RbBrCl₂ (R3̄m, #166) ((0001) plane strained biaxially by +2%) was studied in HSE, where its ε⊥ (normal to the (0001) plane) equals -0.676 %.

TaNbVN₃ (P3m1, #156) ((0001) plane strained biaxially by +1%) was studied in r²SCAN, where its ε⊥ (normal to the (0001) plane) equals -0.319 %.

NbMo₃Se₇Te (P3m1, #156) ((0001) plane strained biaxially by +1%) was studied in r²SCAN+D3(BJ), where its ε⊥ (normal to the (0001) plane) equals -0.403 %.

Within r²SCAN, Li₃In₂ (R3̄m, #166) ((0001) plane strained biaxially by -0.5%) is found to have an ε⊥ (normal to the (0001) plane) of 0.068 %.

Within GGA-PBEsol, La₂Fe₁₇ (R3̄m, #166) ((0001) plane strained biaxially by -2%) is found to have an ε⊥ (normal to the (0001) plane) of 2.241 %.

NbW₂Mo₃Co₇ (R3m, #160) ((0001) plane strained biaxially by -2.4%) was studied in r²SCAN, where its ε⊥ (normal to the (0001) plane) equals 2.025 %.

Within HSE06+D3, ordered Ga₀.₇₅Al₀.₂₅Te₀.₂₅Se₀.₇₅ (P3m1, #156) ((0001) plane strained biaxially by +1.5%) is found to have an ε⊥ (normal to the (0001) plane) of -0.783 %.

Within HSE06+D3, W2SSe2Te (P3m1) (+0.8% biaxial strain in the (0001) plane) is found to have an ε⊥ (normal to the (0001) plane) of -0.283 %.